compound	space group	system	experiment	theory	remark	result
Co₄Pd₃Fe₂	C2/m	-	-	PBEsol	-	volume 12.2 Å³ per atom
PbCrF₆	R3̄m	-	-	r2SCAN	-	density 6.078 g/cm³; mean distance to the nearest neighbour 1.937 Å; lattice constant a 7.155 Å; lattice constant c 6.898 Å; mean distance from the Pb site to its 12 nearest neighbours 2.717 Å
Pb₃CdTe₄	R3̄m	under biaxial strain of +2.4% in the (0001) plane	-	HSE06	-	electron effective mass 0.15 electron masses
Sc4Ni6SiGe	P-3m1	+1.6% uniaxial strain along [11-20], other dimensions held	-	r2SCAN	-	density of states within about 0.4 eV of the Fermi level 0.577 states/eV per atom; energy relative to the unstrained cell 2.909 meV/atom; uniaxial stress, positive in tension 4.163 GPa
W₂Se₃Te	P6̄m2	-	-	r²SCAN+rVV10	-	volume 21.9 Å³ per atom
Ru₃GaGe₂	P6/mmm	P6/mmm-ordered, unlike-pair fraction 30%	-	PET-OMAD-S (machine-learned potential)	-	volume 16.4 Å³ per atom
RhNiZnGa	F4̄3m	-	-	HSE06	-	volume 12.7 Å³ per atom
IrCo₂Ni₈	C2/m	uniaxially strained by -3% along [010], zero transverse strain	-	PET-OMat-S (machine-learned potential)	-	energy relative to the unstrained cell 8.873 meV/atom; uniaxial stress, positive in tension -8.684 GPa
PbTiAs₂O₈	C2/m	(010) in-plane biaxial strain of +4.5%, no out-of-plane cell relaxation	-	r2SCAN	doubtful	hole mass (harmonic mean over directions) 2.443 m_e
TiNiCo₂	P4/mmm	under 7.5 GPa	-	PBEsol	-	magnetic moment 0.38 μB per atom
VGaF3	Pm-3m	-	-	r2SCAN	-	lattice constant a 4.116 Å; density 4.231 g/cm³; mean distance to the nearest neighbour 2.228 Å
hexagonal lanthana	P3̄m1	sheared by +3.6% between the [112̄0] and [11̄00] axes	unstrained La2O3 (P-3m1): refractive index 2.03 (at 589 nm)	HSE06+BSE	doubtful	binding energy of the lowest direct exciton 0.485 eV; refractive index at 589 nm with excitons 2.201
CsRhS₂	R3m	-	-	MVS	-	electron effective mass 0.57 electron masses
carbon ditelluride	Pbcn	under 0.5 GPa	-	r²SCAN+D3(BJ)	-	volume 32.8 Å³ per atom
Ba₂Ag₂ZnO₂Se₂	I4/mmm	-	-	r²SCAN+D3(BJ)	doubtful	mean electronic relative permittivity 6.561; long-wavelength refractive index (mean over directions) 2.562
FeMn2Ni	P2/m	-	-	PBEsol+DMFT	-	largest lasting moment of a d shell in the paramagnet 1.456 μB; largest instantaneous moment of a d shell 2.479 μB; mass enhancement of the quasiparticles 2.576
LiCa₂AgP₂	P6̄m2	-	-	SevenNet-0 (machine-learned potential)	-	elastic constant C44 23.42 GPa; Poisson's ratio (Hill average) 0.319; longitudinal speed of sound in a polycrystal 5.126 km/s; transverse speed of sound in a polycrystal 2.643 km/s; elastic Debye temperature 323.0 K
spinel CuCr₂Se₄	-	uniaxial strain ∥ [111]: -2.25%	-	PET-OMat-S (machine-learned potential)	-	energy relative to the unstrained cell 2.223 meV/atom; uniaxial stress, positive in tension -1.682 GPa
Fe₄PtNi	Cmmm	under biaxial strain of +1.6% in the (001) plane	-	r2SCAN	-	density of states within about 0.2 eV of the Fermi level 0.726 states/eV per atom; spin polarisation near the Fermi level -58.94 %; largest spin moment on one atom 2.914 μB
Hf4Co	Ibam	-	-	MACE-MPA-0 (machine-learned potential)	-	bulk modulus 103 GPa
Ag₃P₁₁	Cm	under 4.5 GPa	-	PBEsol	-	hole mass (harmonic mean over directions) 0.324 m_e
CuBS₂	P2₁	uniaxially strained by +1.5% along [001], zero transverse strain	-	mBJ	doubtful	electron effective mass 1.74 electron masses
In₄B₂N₄AsP	Cm	-	-	r2SCAN	-	mean distance from the In site to its 3 nearest neighbours 2.200 Å
PbGe3Te4	R3m	-	-	BEEF-vdW	-	volume 32.9 Å³ per atom
molybdenum phosphide	P6̄m2	sheared by +1.2% between the [112̄0] and [0001] axes	-	PBEsol	-	density of states within about 0.2 eV of the Fermi level 0.387 states/eV per atom; mean Fermi velocity 6.266 10⁵ m/s; energy relative to the unstrained cell 1.180 meV/atom; shear stress 2.225 GPa
HfMn₂As₂	I4/mmm	lattice parameters set to HfMn₂P₂ values	-	r2SCAN	-	density of states within about 0.2 eV of the Fermi level 0.640 states/eV per atom; shear modulus (Hill average) 88.66 GPa; Young's modulus (Hill average) 243.5 GPa; elastic constant C11 412.6 GPa; elastic constant C12 254.9 GPa; elastic constant C13 271.1 GPa
InGa₂BP₄	R3m	-	-	revM06	-	calculated band gap 2.36 eV
SrAg₂CuF₈	I4̄	-	-	LDA	-	magnetic moment 0.07 μB per atom
NaLiH₂S₂	Pm	-	-	SevenNet-l3i5+D3(BJ) (machine-learned potential)	-	lowest optical phonon at the zone centre (negative if imaginary) -156.4 cm⁻¹
Cd2Al2Se3Te2	P-3m1	-	-	r²SCAN0	-	calculated smallest direct gap 2.836 eV
Ca₅Bi₂O₂	P4/mmm	under biaxial strain of +1.2% in the (001) plane	-	PBEsol+D3	-	volume 23.5 Å³ per atom
Co₃Fe₃Cu₂	Cmmm	-	-	PET-OMat-S (machine-learned potential)	-	shear modulus (Hill average) 66.22 GPa; Young's modulus (Hill average) 175.4 GPa; Poisson's ratio (Hill average) 0.324; longitudinal speed of sound in a polycrystal 5.450 km/s; transverse speed of sound in a polycrystal 2.779 km/s; elastic Debye temperature 411.8 K